DFT results

Crystal; Space group; System; Functional; Remark; Result
YCu2Zn3; P6/mmm; Cd substituting for Cu, 1 in 12; r2SCAN+SOC; -; average DOS within approximately ±0.4 eV of the Fermi level 0.421 states/eV per atom
rhombohedral Rh3Ca2As; R-3m; neutral Ca vacancy (V_Ca), 24-atom host supercell; r²SCAN; -; average DOS within approximately ±0.4 eV of the Fermi level 0.563 states/eV per atom
monoclinic In8N5P3; Pm; -; WC; -; average DOS within approximately ±0.4 eV of the Fermi level 0.076 states/eV per atom
rhombohedral ordered BaMg1.5Zn0.5; R-3m; neutral O at an interstitial site (O_i), 24-atom host supercell; GGA-PBEsol; -; average DOS within approximately ±0.4 eV of the Fermi level 0.806 states/eV per atom
orthorhombic GaNiZnO4; Imma; Zn-site Hg (Hg_Zn), sublattice concentration 1/4; AM05; -; "average DOS within approximately ±0.4 eV of the Fermi level 0.283 states/eV per atom; spin polarization near EF 64.33 %; total spin moment per cell 3.959 μB; maximum local spin moment 0.918 μB"
tetragonal PdTiMg; P4/nmm; neutral Ti vacancy (V_Ti), 54-atom host supercell; GGA-PBEsol; -; average DOS within approximately ±0.4 eV of the Fermi level 0.657 states/eV per atom
tetragonal SnTi2Mg; P4/mmm; Mg-site In (In_Mg), sublattice concentration 1/8; r²SCAN; -; average DOS within approximately ±0.4 eV of the Fermi level 0.890 states/eV per atom
YSi3; I4/mmm; Mn substituting for Y (17-fold site), 1 in 8; r2SCAN+rVV10; -; "average DOS within approximately ±0.4 eV of the Fermi level 0.347 states/eV per atom; spin polarization near EF -2.31 %; total spin moment per cell 4.054 μB; maximum local spin moment 4.070 μB"
TiCu2Ge; P4/mmm; Si substituting for Ge, 12.5% Si; r²SCAN; -; average DOS within approximately ±0.4 eV of the Fermi level 0.543 states/eV per atom
IrMoO5; Amm2; -; mBEEF; doubtful: the average over energy may be far from the value at the Fermi level itself, and can even change the other way; average DOS within approximately ±0.4 eV of the Fermi level 0.311 states/eV per atom
LaW8C9; R3m; far pair; BEEF-vdW; -; average DOS within approximately ±0.4 eV of the Fermi level 0.371 states/eV per atom
tetragonal HfCo2Si2; I4/mmm; Si-site In (In_Si), sublattice concentration 1/10; HSE12s; -; average DOS within approximately ±0.4 eV of the Fermi level 0.287 states/eV per atom
monoclinic AgAu3La4; Pm; Ag-site Cd (Cd_Ag), sublattice concentration 1/4; GGA-PBEsol; -; average DOS within approximately ±0.4 eV of the Fermi level 0.906 states/eV per atom
Rh8ScSn15; Imm2; -; optPBE-vdW; -; average DOS within approximately ±0.4 eV of the Fermi level 0.412 states/eV per atom
U3Si2C2; I4/mmm; neutral B interstitial, 35-atom cell; GGA-PBEsol; -; "average DOS within approximately ±0.4 eV of the Fermi level 1.680 states/eV per atom; spin polarization near EF 25.91 %; total spin moment per cell 11.41 μB; maximum local spin moment 1.235 μB"
hexagonal Rh3W; P63/mmc; -; optPBE-vdW; -; average DOS within approximately ±0.4 eV of the Fermi level 0.725 states/eV per atom